DFT results

Calculations on a surface Pd atom (bonded to 9 Pd, and to N of the adsorbate; 0.2 Å above the adsorbate-free surface's top heavy atom) beside reacted NF3 (split into F2N (on Pd) and F (on Pd)) on uncovered (111) face of palladium (coverage 0.95 per nm²) with r2SCAN+rVV10 (remark: other products may be lower) yield a d$_{min}$(Pd–Pd) of 2.72 angstrom, a longest Pd–Pd bond length of 2.85 angstrom and an interatomic distance of the Pd-N bond (substrate to adsorbate) of 1.96 angstrom.